DFT results

Crystal  Symmetry  Method  ΔHf [eV atom⁻¹]
Ti2NiPd  P4mm, #99  GGA-PBEsol  -0.4